1. HfZrO4 in Pc, W on Hf's site next to interstitial O, polar orthorhombic phase, Hf and Zr in alternate (001) planes, charge +2, on the O site with 2 Zr at 2.04 to 2.16 Å and 1 Hf at 2.13 Å, atom: O with 1 O at 1.44 Å, 2 Zr at 2.11 to 2.15 Å and 1 Hf at 2.70 Å, part of the defect: PBEsol ΔSCF on r²SCAN geometries (remark: such values missed their lab check) O 1s XPS chemical shift vs. the mean of all oxygen sites in the defect-free crystal 2.51 eV
2. α-quartz SiO₂, carbon substituting for silicon neighboring gallium substituting for silicon, charge -1, atom: C with 4 O at 1.33 to 1.43 Å, part of the defect: r²SCAN ΔSCF (remark: such values missed their lab check) C 1s core-level binding energy shift relative to substitutional C on the Si site in charge state 0 -1.56 eV, C 1s BE shift due to initial-state effects, relative to the C-on-Si defect at q = 0 -1.50 eV, C 1s XPS shift due to final-state effects (referenced to carbon substituting for silicon in the 0 charge state) -0.06 eV
3. combined attack of HF and H₃O⁺ on a Si(OH)₃-NHBH₂ cluster representing SiBN with Si–N bond rupture in aqueous medium, 3 more waters included explicitly, 1 mol dm⁻³ etchant with its components already associated, proceeds associatively: ωB97M-V/C-PCM//B3LYP-D4 (remark: this method missed its lab check; ωB97M-V's Si-N barriers are far below those from measured etch rates) largest free energy barrier at 25 °C measured from the reactants or any preceding minimum 71.8 kJ mol⁻¹, base-10 logarithm of the per-bond Eyring rate in s⁻¹ at 25 °C and a pre-associated etchant concentration of 1 mol L⁻¹ 0.2
4. pristine Mo(110), Mo(CO)6 adsorbed on a full inhibitor layer of trimethoxy(propyl)silane (bound by Si(nPr)(OMe)3 → SiC5H13O2* + CH2O* + ½ H2; 2.0 per nm²), 1.54 nm² supercell, gas pressure 10 Pa: transition-state theory on rev-vdW-DF2//r²SCAN+rVV10 (remark: not checked against measurements; with estimated vibrations) log10 θ_mol,eq (fractional, non-reactive) at 250 °C -8.8
5. amorphous HfO2 with 6.7 OH per nm², tetrakis(tert-butoxo)hafnium adsorbed on a full inhibitor layer of butylphosphonic acid (bound by BuPO3H2 + OH* → PC4H10O3* + H2O; 3.3 per nm²), less one molecule per cell,, 1.19 nm² cell: transition-state theory on ωB97M-V//r²SCAN+rVV10 (remark: not checked against measurements; crowded by its periodic images; one patch of a glass that a learned potential made; with estimated vibrations) Arrhenius activation energy of molecular desorption at 250 °C 1.38 eV, log10 of the rate constant for non-dissociative desorption in s⁻¹ at 150 °C 4.4, log10 of the rate constant for non-dissociative desorption in s⁻¹ at 250 °C 7.6, log10 of the rate constant for non-dissociative desorption in s⁻¹ at 350 °C 9.7
6. [MoO₃(O₂)]²⁻ + H₂O₂ ⇌ [MoO₂(O₂)₂]²⁻ + H₂O in water, ligand, in any protonation state: peroxide: r²SCAN-D4/SMD//B3LYP-D4 with no outer waters (remark: not checked against measurements, and ωB97M-V/SMD's mean absolute error on binding constants is 8.1 log units) log Keq at 25 °C 5.7
7. gas-phase reaction Nb(NtBu)(OEt)3 → Nb(NtBu)(OEt)2 + OEt: ωB97M-V//PBE0-D3(BJ) (remark: not checked against measurements) bond strength as the dissociation enthalpy at T = 298 K 435.8 kJ mol⁻¹, ΔGr at 298 K and 1 bar 375 kJ mol⁻¹, ΔGr at 500 K and 1 bar 331 kJ mol⁻¹, ΔGr at 700 K and 1 bar 287 kJ mol⁻¹
8. gas-phase reaction Si(OCH3)3(CH2CH2CH3) + cyclo[OSiH2OSiH2] → Si(OCH3)2(CH2CH2CH3)(OSiH2OSiH2OCH3), second reactant: a molecular model of a siloxane ring of two Si; surface modeled: silica: ωB97M-V//ωB97X-D3(BJ) Eckart tunneling correction factor for the highest transition state at 100 °C 1, Eckart tunneling correction factor for the highest transition state at 200 °C 1, Eckart tunneling correction factor for the highest transition state at 300 °C 1, Eckart tunneling correction factor for the highest transition state at 400 °C 1
9. amorphous phase of InGaZnO₄ (270 K/ps quench), O atom (bonded to 1 In, 2 Ga and 1 Zn; 2.89 Å from the defect) at an O vacancy (charge +2; the missing O was bonded to 1 In, 1 Ga and 1 Zn; nearest metals In at 1.9 Å, Zn at 2.0 Å, Ga at 2.5 Å, Ga at 3.1 Å and Ga at 3.3 Å): LAK on r²SCAN geometries (remark: such values missed their lab check; a learned potential made the glass) nuclear quadrupole coupling constant C_Q of ¹⁷O 1.32 MHz
10. amorphous In-Ga-Zn oxide (In:Ga:Zn = 4:2:3), In atom (bonded to 4 O; to 5 O without the defect; 2.89 Å from the defect) at an O vacancy (charge 0; the missing O was bonded to 1 In, 1 Ga and 2 Zn; nearest metals Ga at 1.7 Å, Zn at 1.9 Å, Zn at 2.0 Å, In at 2.9 Å and Ga at 3.2 Å): HSE06 on r²SCAN geometries (remark: such values missed their lab check, which had only other elements; a learned potential made the glass) QCC C_Q for In-115 400 MHz
11. the gas-phase dissociation VO(NH2) → VO + NH2: ωB97M-V//ωB97X-D3(BJ) (remark: not checked against measurements) 0 K bond dissociation energy 3.43 eV
12. free-standing rutile (P42/mnm) SnO₂(100) slab with 6 cation layers, cell: 2×1, cell area: 30 Å², NH₃ uptake: 1 per face per cell: r²SCAN+rVV10 (remark: not checked against measurements) average bond length d_avg in cation layer 1 from the surface (mean of both sides of the slab) 2.070 angstrom, average bond length d_avg in cation layer 2 from the surface (mean of both sides of the slab) 2.060 angstrom, average bond length d_avg in cation layer 3 from the surface (mean of both sides of the slab) 2.060 angstrom